First-principles data

Sn2Ta2La [I4/mmm] | PET-OMAD-S (machine-learned potential) | energy of formation -0.22 eV/atom
Mn4Pt7 [P-1] | PBEsol (remark: not the ground state) | energy of formation -0.21 eV/atom
Fe2CoNi [P-6m2] | LDA (remark: doubtful: it includes the strain energy of another functional's geometry) | energy of formation 0.06 eV/atom
CoRu3Zr2Si2Ge [Amm2] | BEEF-vdW | energy of formation -0.59 eV/atom
ordered Sn0.25Ge0.5Si0.25Te2 [P-4] | PBEsol | energy of formation 0.01 eV/atom
Ga2InNAs2 [Imm2] | MACE-MPA-0 (machine-learned potential) | energy of formation -0.13 eV/atom
Ti3TaC2Si2 [Pmm2] | OFR2 (remark: doubtful: it includes the strain energy of another functional's geometry) | energy of formation -0.37 eV/atom
ordered Sn0.1Ge0.3Si0.6 [Imm2] | r²SCAN | energy of formation 0.06 eV/atom
Li2SiS3 [Cmc21] | PET-MAD-S 1.6 (machine-learned potential) | energy of formation -1.24 eV/atom
Al3Co2W3 [P-62m] | PBEsol | energy of formation 0.00 eV/atom
InCu2Sb [P4/mmm] | PBEsol | energy of formation 0.20 eV/atom
ordered Al0.25Ga0.75SBr [Cm] | LDA | energy of formation -1.02 eV/atom